{"compound": "Ra2Hg", "space_group": "R-3m", "system": "no spin", "method": "r²SCAN+D4", "atomic volume [Å³/atom]": 59}
{"compound": "Rh", "space_group": "P6_3/mmc", "method": "r²SCAN", "area-averaged γ of the equilibrium crystal shape (ECS) [J/m2]": 2.41, "proportion of the equilibrium particle surface occupied by the dominant facet type [%]": 39, "particle flatness (Wulff model)": 1, "elongation of the equilibrium morphology": 1, "sphericity of the equilibrium crystal shape": 0.94, "E_f of a 5 nm nanoparticle [eV atom⁻¹]": 0.278}
{"compound": "CsY3Zr5N9", "space_group": "P6_3mc", "method": "r²SCAN+rVV10", "density [g/cm3]": 6.52, "energy relative to the most stable decomposition products [meV per atom]": 32, "cohesive energy per atom [eV atom⁻¹]": 6.70, "DOS at the Fermi level [per eV per atom]": 0.18}
{"compound": "AgCu4O5", "space_group": "I4/m", "method": "r²SCAN+rVV10", "atomic volume [Å³/atom]": 11}
{"compound": "Y3Pd5", "space_group": "Cmcm", "system": "(113) surface plane", "method": "r²SCAN", "surface formation energy [J/m2]": 1.3}
{"compound": "Ni9Pt", "space_group": "P4/m", "method": "r²SCAN", "total magnetic moment per atom [μB per atom]": 0.7}
{"compound": "MnAl2Si", "space_group": "P6_3/mmc", "system": "(10-10) surface plane", "method": "r²SCAN", "surface formation energy [J/m2]": 1.5}
{"compound": "Cs2PdGeO4", "space_group": "P4_2/m", "system": "start: r²SCAN", "method": "G0W0 from r²SCAN", "min. Eg^dir (G0W0, r2SCAN start) [eV]": 2.29, "smallest vertical gap minus band gap by single-shot GW on r2SCAN orbitals [eV]": 0.00}
{"compound": "NaTiO(OH)3", "space_group": "R-3", "method": "HSE", "calculated band gap [eV]": 7.0}
{"compound": "GaCl", "space_group": "Cmcm", "method": "HSE", "calculated direct gap Eg^dir [eV]": 2.36, "calculated band-gap energy (incl. SOC) [eV]": 1.96}
{"compound": "Gd2YO3ClF2", "space_group": "P4/nmm", "system": "(001) surface plane", "method": "r²SCAN+rVV10", "surface formation energy [J/m2]": 0.3}
{"compound": "TaMoTe4", "space_group": "Pmn2_1", "method": "r²SCAN+D4", "density [g/cm3]": 8.30, "energy relative to the most stable decomposition products [meV per atom]": 8, "DOS at the Fermi level [per eV per atom]": 0.39}
{"compound": "PdIn14Ge6S28", "space_group": "P-1", "method": "r²SCANh", "atomic volume [Å³/atom]": 23}
{"compound": "AuSeO3", "space_group": "P-1", "system": "(010) surface plane", "method": "band alignment in G0W0 (on r²SCAN's bands)", "G₀W₀ ionization energy (IE) of the lowest-energy facet [eV]": 7.38, "electron affinity from one-shot GW [eV]": 4.60}
{"compound": "Ba3Y2O6", "space_group": "Cmce", "method": "r²SCAN", "E_form [eV atom⁻¹]": -3.2}
{"compound": "MgNiSiO4", "space_group": "Pnma", "method": "r²SCAN+U", "compression modulus [GPa]": 143}
{"compound": "TmHfN2", "space_group": "P6_3/mmc", "system": "neutral N vacancy defect (VN)", "method": "r²SCAN", "remark": "4f moments left out", "change in net spin moment caused by a single vacancy [μB]": -2.8}
{"compound": "Na3La2(BO3)3", "space_group": "Amm2", "method": "r²SCAN", "atomic volume [Å³/atom]": 12}
{"compound": "Ca5Si3", "space_group": "I4/mcm", "method": "r²SCAN", "compression modulus [GPa]": 43}
{"compound": "Sr3Cu2F12", "space_group": "Ia-3d", "method": "r²SCAN", "E_form [eV atom⁻¹]": -3.0}
{"compound": "Lu2OsAl3", "space_group": "P6_3/mmc", "system": "(10-12) surface plane", "method": "r²SCAN", "E_vac − EF [eV]": 3.7}
{"compound": "CaCoSi2", "space_group": "R-3m", "method": "r²SCAN", "compression modulus [GPa]": 95}
{"compound": "Ge(CN2)2", "space_group": "P-4n2", "method": "r²SCAN", "total magnetic moment per atom [μB per atom]": 0.0}
{"compound": "Ni2Pb3Bi4", "space_group": "Pmn2_1", "method": "r²SCAN", "compression modulus [GPa]": 29}
{"compound": "Li3Cd20SbSe24", "space_group": "R3", "method": "r²SCAN+rVV10", "density [g/cm3]": 5.32, "energy relative to the most stable decomposition products [meV per atom]": 38, "cohesive energy per atom [eV atom⁻¹]": 2.78}
{"compound": "Cs6Cu3FeTa2Se4S8", "space_group": "Fddd", "method": "r²SCAN", "atomic volume [Å³/atom]": 32}
{"compound": "YRh6As4", "space_group": "P-6m2", "method": "r²SCAN", "shear modulus of elasticity [GPa]": 59, "modulus of elasticity in tension [GPa]": 161}
{"compound": "YNi11Si", "space_group": "C2/m", "method": "r²SCAN", "E_form [eV atom⁻¹]": -0.2}
{"compound": "K6MgTa2(PO4)6", "space_group": "P-3", "method": "r²SCAN+rVV10", "density [g/cm3]": 3.35, "energy relative to the most stable decomposition products [meV per atom]": 8, "cohesive energy per atom [eV atom⁻¹]": 5.57}
{"compound": "Y7ScO12", "space_group": "R-3", "method": "HSE", "E_form [eV atom⁻¹]": -3.7}
{"compound": "Ir4ZnAl3", "space_group": "Pmmm", "method": "r²SCAN", "atomic volume [Å³/atom]": 13}
{"compound": "Sc2ZrNi4Si4", "space_group": "Immm", "method": "r²SCAN", "calculated band gap [eV]": 0.0}